Calculated properties

Task: estimate the PBEsol result for tetragonal Rh2NiInB in P4/mmm, No. 123.
Answer: calculated band gap 0.00 eV

Q: What does PBEsol give for a (0001)-oriented slab of Sc4Co2Au (about 14 Å thick (on the ordered crystal's own axes), with Ti for the outermost Sc) (remark: doubtful)?
A: The calculated band gap is 0.00 eV.

Task: estimate the r2SCAN result for the (100) surface of Cs2Rb2OAt2 in I4/mmm (8.5 Å film).
Answer: calculated band gap 0.98 eV

Q: What does PBEsol give for cubic Ta3V (110) in Fm-3m, No. 225 (9.1 Å film)?
A: The calculated band gap is 0.00 eV.

Q: What does N12-SX give for tetragonal Ag2TeI4 in I4/m, No. 87?
A: The calculated band gap is 2.38 eV.

Q: What does HSE06 give for tetragonal SrRuIrGa2 (100) in I-4m2, No. 119 (6.4 Å film)?
A: The calculated band gap is 0.00 eV.

Task: estimate the r2SCAN result for HfTi3Ge2 in Fmm2.
Answer: calculated band gap 0.00 eV

Q: What does r2SCAN+SOC give for tetragonal ScHfAg4 in P4/mmm, No. 123?
A: The calculated band gap is 0.00 eV.

Q: What does HISS give for orthorhombic ZnSiO3 (001) in Pnma, No. 62 (9.6 Å film)?
A: The calculated band gap is 5.47 eV.

Q: What does HSE06 give for orthorhombic Pb4Sn2S2Te3Se in Amm2, No. 38 (remark: doubtful: the cells may differ in a second way, such as a distortion that only some of them made, so their differences needn't come from the stated change)?
A: The calculated band gap is 1.02 eV.

Q: What does rev-vdW-DF2 give for monoclinic Sr2Ag (001) in C2/m, No. 12 (15.0 Å film)?
A: The calculated band gap is 0.00 eV.

Q: What does HSE06 give for the (010) surface of BaCu2Ga5 in Immm (7.1 Å film)?
A: The calculated band gap is 0.00 eV.

In the lab, bulk ZrO2 (phase not stated) shows a band gap of 6.0 eV (298 K).
Q: What does PBEsol give for monoclinic ZrO2 (010) in C2/m, No. 12 (10.4 Å film)?
A: The calculated band gap is 3.28 eV.

Experimentally, AgGaS2 (I-42d) has a band gap of 2.7 eV.
Task: estimate the B1WC result for chalcopyrite AgGaS2.
Answer: calculated band gap 2.09 eV

Task: estimate the PBEsol result for orthorhombic SrMgPd in Pnma, No. 62.
Answer: calculated band gap 0.00 eV

Q: What does HSE06 give for a (001)-oriented slab of Fe2Pd6Ag (about 8 Å thick (on the ordered crystal's own axes), with Ni for the outermost Fe)?
A: The calculated band gap is 0.00 eV.

Task: estimate the HSE06+D3(BJ) result for orthorhombic TaW2ReSe8 in Pmm2, No. 25.
Answer: calculated band gap 0.00 eV

Q: What does HSE06 give for a (010)-oriented slab of Ba3Cu2O5 (about 8 Å thick (on the ordered crystal's own axes), with Sr for the outermost Ba)?
A: The calculated band gap is 1.05 eV.

Q: What does HSE06 give for orthorhombic Au2ZnAl2 (010) in Pmmn, No. 59 (6.5 Å film)?
A: The calculated band gap is 0.00 eV.

Q: What does HSE06 give for cubic NbRhCuIn (110) in F-43m, No. 216 (6.7 Å film)?
A: The calculated band gap is 0.00 eV.

Task: estimate the HSE06 result for the (100) surface of SiS2 in Pna21 (11.7 Å film).
Answer: calculated band gap 2.34 eV

Q: What does PBEsol+DMFT give for hexagonal Y3RuIn3Ge2 (10-10) in P-62m, No. 189 (6.3 Å film)?
A: The calculated band gap is 0.00 eV.

Q: What does r2SCANh give for orthorhombic Ti2N2S in Cmc21, No. 36?
A: The calculated band gap is 2.14 eV.

Task: estimate the HSE06 result for triclinic K4InGa3S8 in P1, No. 1.
Answer: calculated band gap 3.62 eV

Task: estimate the MGGAC result for a (010)-oriented slab of NbW2Mo (about 9 Å thick (on the ordered crystal's own axes), with Ta for the outermost Mo).
Answer: calculated band gap 0.00 eV

Q: What does MS-PBEl give for tetragonal Nb4N5 (110) in I4/m, No. 87 (19.3 Å film)?
A: The calculated band gap is 0.00 eV.

Q: What does HSE06 give for the (11-20) surface of TlCdSbCl6 in P312 (3.4 Å film)?
A: The calculated band gap is 3.23 eV.

Q: What does HSE12+SOC give for tetragonal Au3Cu2Ge (110) in P4/mmm, No. 123 (6.6 Å film)?
A: The calculated band gap is 0.00 eV.

Q: What does HISS give for rhombohedral Sc3HfPd4 (11-20) in R-3m, No. 166 (11.6 Å film)?
A: The calculated band gap is 0.00 eV.

Task: estimate the HSE06 result for orthorhombic VAsTe in Immm, No. 71.
Answer: calculated band gap 0.00 eV

Q: What does AM05 give for hexagonal ScInS2 (11-20) in P63/mmc, No. 194 (9.2 Å film)?
A: The calculated band gap is 1.12 eV.

Q: What does PBEsol+DMFT give for tetragonal Fe4Pd4Ni5 in I4/m, No. 87?
A: The calculated band gap is 0.00 eV.